Calculated properties

crystal  system  functional  remark  log10 of the uptake rate on TiN(100) over that on SiO2 (150 °C)  log10 of the uptake rate on TiN(100) over that on SiO2 (250 °C)  log10 of the uptake rate on TiN(100) over that on SiO2 (350 °C)
bare TiN(100) versus amorphous SiO2 with 4.1 OH per nm²  initial uptake of bis(tert-butylimido)bis(dimethylamido)molybdenum after the inhibitor acetylacetone (enol) (100 Pa; a layer with a one-molecule gap in each cell wherever it stays), precursor at 10 Pa  transition-state theory on rev-vdW-DF2//r2SCAN+rVV10 (no better than guessing on published processes)  this method missed its lab check on sticking probabilities; first steps on ideal surfaces, not a film's selectivity; one patch of a glass that a learned potential made; the slab has a lower form; this approach missed its lab check on selectivity; uptake on SiO2 may be too high; uptake on TiN(100) is rough  -34.7  -30.2  -27.2